First-principles data

Q: What does r2SCAN+rVV10 give for a substrate-free HfO2 film with a thickness of 6 cation layers, cut parallel to the (111) plane of the polar Pca21 crystal (c as the polar axis, negative surface decorated with H⁺ and positive surface with OH⁻, 2 of each per 1×2 cell of area 90 Å²) (remark: the same calculation in HSE06 missed its lab check; sensitive to the arrangement of H; the k-mesh can miss a band edge)?
A: The ionisation energy (from the bulk band edge, polarization's positive face) is 6.86 eV and the ionisation energy (from the bulk band edge, polarization's negative face) is 6.49 eV.

Task: estimate the rev-vdW-DF2//r2SCAN+rVV10 result for the etch step SOCl2(g) → Cl (on 1 Ti) + SOCl (on 1 O and 1 Ti) (SOCl2 breaking its S-Cl bond) on bare (101) surface of anatase TiO2 (1.16 nm² surface cell) (remark: not checked against measurements).
Answer: adsorption energy before reaction (negative if bound) -0.70 eV and reaction energy (from the separated reactants to the product) -1.05 eV

Q: What does r2SCAN with HSE06 band edges give for the point defect As_i in 3C-silicon carbide (remark: a lower state may be missing; the guest may have taken a host atom's site)?
A: The transition level above valence band (+2/+1) is 1.23 eV and the transition level below conduction band (+2/+1) is 0.99 eV.

Task: estimate the r2SCAN-D4//PBE0-D3(BJ) result for the gas-phase reaction BiH2(NHtBu) → BiH2 + NHtBu (remark: not checked against measurements).
Answer: bond dissociation enthalpy at 298 K 171.7 kJ/mol

Q: What does PBE0-D3(BJ) on r2SCAN+rVV10 geometries give for one CO molecule in a-SiCN:H (21 at.% H, Si46N32C26H28) (site of lowest insertion energy in one supercell, nearest atom of the unperturbed glass 2.15 Å from its center, tightest contact O–H 2.08 Å) (remark: not checked against measurements; the glass is a bond-switching model; for the intact gas, which may also react with the glass)?
A: The solution energy (from the free gas, negative if bound) is 0.06 eV.

Q: What does HSE06 on r2SCAN+rVV10 geometries give for Pca2₁ HfO2 with 3.12% Nb on cation sites and 1.56% N on anion sites (zero stress, single Hf31NbO63N SQS cell, homogeneous polarization switching with polar and spacer layers interchanged) (remark: not checked against measurements; may be too low, as this method's own top may lie elsewhere; another path to the same state is lower)?
A: The switching barrier is 43.4 meV per formula unit.

Task: estimate the binary-encounter-Bethe (BEB) theory on Hartree-Fock orbitals with an ωB97M-V threshold result for gaseous Pt(acac) (name: (acetylacetonato)platinum) (remark: not checked against measurements; Hartree-Fock's electronic state may differ from DFT's).
Answer: peak total electron-impact ionization cross section 20.5 Å² and electron energy at the peak of the ionization cross section 80 eV

Q: What does ωB97M-V//ωB97X-D3(BJ) give for the gas-phase dissociative ionization e⁻ + TaMe2 → TaMe + CH3⁺ + 2 e⁻ (remark: not checked against measurements)?
A: The thermochemical threshold energy at 0 K is 12.78 eV.

Q: What does transition-state theory on optB88-vdW//r2SCAN+rVV10 (no better than guessing on published processes) give for the initial uptake of tetrakis(dimethylamido)hafnium after the inhibitor trimethylamine (100 Pa; a full layer wherever it stays) on bare W(110) vs. a-HfO2 (6.7 OH/nm²) (precursor pressure of 10 Pa) (remark: r2SCAN+rVV10 missed its lab check on sticking probabilities; first steps on ideal surfaces, not a film's selectivity; one patch of a glass that a learned potential made; this approach missed its lab check on selectivity; uptake on W(110) may be too high)?
A: The log10 of the uptake rate on W(110) over that on HfO2 (150 °C) is -12.7, the log10 of the uptake rate on W(110) over that on HfO2 (250 °C) is -12.3 and the log10 of the uptake rate on W(110) over that on HfO2 (350 °C) is -12.0.

Task: estimate the r2SCAN+rVV10//rev-vdW-DF2 result for the (111) surface of Ni2Si (dinickel silicide) (Pnma) (outer planes as cut: Ni/Ni/Ni/Ni at depths of 0.0/0.2/0.3/0.5 Å, axes: 5.0 × 3.7 × 7.0 Å) (remark: not checked against measurements).
Answer: work function 4.79 eV
In experiments on Ni2Si (Pnma), the work function is 4.94 eV.

Task: estimate the ωB97X-D3(BJ) result for the abstraction reaction RhCl3 + CH3 → RhCl2 + CH3Cl in the gas phase (remark: a ground state's spin is unsure).
Answer: transition-state entropy at 298 K and 1 bar (relative to the separated reactants, doublet path, step 1 of 2) -148.4 J/(mol K) and zero-point contribution to the transition-state enthalpy (relative to the separated reactants, doublet path, step 1 of 2) 18.3 kJ/mol

Q: What does transition-state theory on r2SCAN+rVV10 with PBEsol's prefactor give for an isolated Rh adatom on Ru(10-10) (remark: this method missed its lab check on barriers; the slab's magnetism may be an artefact)?
A: The rate per path of hopping in the second easiest direction (25 °C) is 1.2e-11 s⁻¹, the rate per path of hopping in the second easiest direction (100 °C) is 5.4e-07 s⁻¹, the rate per path of hopping in the second easiest direction (250 °C) is 0.11 s⁻¹ and the rate per path of hopping in the second easiest direction (400 °C) is 100 s⁻¹.

Task: estimate the RPBE//r2SCAN+rVV10 result for AlN(0001), with NH2 on three in four of the top Al atoms and NH3 on the rest, after adsorbing 1.0 HF per nm² (1.00 nm² cell) (remark: the polar slab has an unscreened field).
Answer: shift of the vacuum level from the unmodified surface (against the potential deep in the slab) 0.03 eV

Q: What does scalar-relativistic MP2 give for the P–Cr pair (neutral atoms, isolated) (zero of energy at infinitely separated atoms, lowest electronic state obtained) (remark: not checked against measurements)?
A: The interaction energy (1.2 Å apart) is 24.79 eV, the interaction energy (1.3 Å apart) is 15.85 eV, the interaction energy (1.4 Å apart) is 9.523 eV, the interaction energy (1.5 Å apart) is 4.854 eV, the interaction energy (1.6 Å apart) is 3.163 eV and the interaction energy (1.8 Å apart) is -0.048 eV.

Q: What does ωB97M-V/SMD//B3LYP-D4 give for the cleavage of the Ga–O bond of the gallium silicate cluster model Ga(OH)2(H2O)-OSi(OH)3 by HF2⁻ in water (3 additional explicit water molecules, 1 M etchant, pathway in which the metal first binds the incoming group) (remark: this method missed its lab check; the metal has fewer neighbors than in many solids, so may react far more easily than its film; the metal may hold too few waters; ωB97M-V's barriers on metals are below measured ones; forms with a further bridge, which can be much lower, were left out)?
A: The Gibbs energy barrier at 25 °C (largest rise from the reactants or any minimum reached first) is 36.4 kJ/mol and the log10 of the Eyring rate per bond in s⁻¹ (25 °C, 1 mol/L of etchant) is 6.4.

Q: What does PBE0-D3(BJ) on r2SCAN+rVV10 geometries give for the reaction Si-O + H2O → Si-OH + H-O of one molecule with one Si-O bond in vitreous SiO2 (for one representative 1.63 Å Si–O bond, attacked Si coordinated by 4 O, leaving O by 2 Si, Si–O–Si angle 126°) (remark: not checked against measurements; a learned potential made the glass)?
A: The energy of the molecule beside the bond before it reacts (relative to the free gas and the empty glass) is -0.37 eV.